Computed values

Within r2SCAN meta-GGA, TiCo2Sn2 (space group Pmmn) is found to have a stiffness matrix element C11 of 240 GPa, a stiffness matrix element C12 of 90.2 GPa, a stiffness matrix element C13 of 72.3 GPa, a stiffness matrix element C22 of 232 GPa, a stiffness matrix element C23 of 91.5 GPa and a stiffness matrix element C33 of 240 GPa.